Lu3 S6 Y1 [Fdd2, No. 43]; DFT (r2SCAN); net spin moment 0.00 μ_B/atom